Crystal  Symmetry  System  Method  Work function [eV]
Al7Ti8NbN16  P-1  (132) surface  r²SCAN  2.63
rhombohedral neodymium gallium telluride (Nd₂Ga₂Te)  R-3m  (01-18) surface  r²SCAN  3.80